{"formula": "Nb3MoCN2", "sg": "Immm", "case": "(100) surface, 10.9 Å film", "xc": "DFT (r2SCAN)", "average DOS within approximately ±0.2 eV of the Fermi level [states/eV per atom]": 0.398}
{"formula": "Ti6N2O", "sg": "P-31m, No. 162", "case": "(10-10) surface, 4.5-Å-thick slab", "xc": "DFT (PBEsol)", "average DOS within approximately ±0.2 eV of the Fermi level [states/eV per atom]": 0.722}
{"formula": "Ag2SbS3", "sg": "Imm2, No. 44", "xc": "DFT (PBEsol)", "remark": "doubtful: the cell's symmetry or starting geometry may have kept it from a lower structure", "average DOS within approximately ±0.2 eV of the Fermi level [states/eV per atom]": 0.257}
{"formula": "Nb2Si", "sg": "I4/mcm", "case": "(100) surface, 9.2 Å film", "xc": "MVS", "average DOS within approximately ±0.2 eV of the Fermi level [states/eV per atom]": 0.753}
{"formula": "La2AgSi3", "sg": "P-6m2, No. 187", "case": "(11-20) surface, 8.4-Å-thick slab", "xc": "hybrid DFT (HSE06)", "remark": "doubtful", "average DOS within approximately ±0.2 eV of the Fermi level [states/eV per atom]": 0.493}
{"formula": "NbRu3", "sg": "I4/mmm, No. 139", "case": "(100) surface, 7.7-Å-thick slab", "xc": "DFT (LDA)", "average DOS within approximately ±0.2 eV of the Fermi level [states/eV per atom]": 1.185}
{"formula": "Ag2Cu3", "sg": "P4/mmm, No. 123", "case": "(101) surface, 8.3-Å-thick slab", "xc": "hybrid DFT (HSE06)", "remark": "doubtful", "average DOS within approximately ±0.2 eV of the Fermi level [states/eV per atom]": 0.268}
{"formula": "Co2PtNi", "sg": "I4/mmm, No. 139", "case": "(100) surface, 5.4-Å-thick slab", "xc": "DFT (r2SCAN)", "average DOS within approximately ±0.2 eV of the Fermi level [states/eV per atom]": 0.921, "spin polarisation in the vicinity of the Fermi level [%]": -67.21, "largest on-site spin moment [μ_B]": 2.194}
{"formula": "Hf2ZrC2N", "sg": "P-3m1, No. 164", "case": "(11-20) surface, 9.8-Å-thick slab", "xc": "r2SCAN+SOC", "average DOS within approximately ±0.2 eV of the Fermi level [states/eV per atom]": 0.283}
{"formula": "MoPt2Cu", "sg": "P4/mmm, No. 123", "xc": "hybrid DFT (HSE06)", "average DOS within approximately ±0.2 eV of the Fermi level [states/eV per atom]": 0.399, "average vF [10⁵ m/s]": 6.854}
{"formula": "NbTi5C6", "sg": "C2/m, No. 12", "case": "(010) surface, 9.2-Å-thick slab", "xc": "DFT (PBEsol)", "average DOS within approximately ±0.2 eV of the Fermi level [states/eV per atom]": 0.430}
{"formula": "Nb2GaC", "sg": "R-3m, No. 166", "case": "(11-20) surface, 6.2-Å-thick slab", "xc": "DFT (PBEsol)", "average DOS within approximately ±0.2 eV of the Fermi level [states/eV per atom]": 0.647}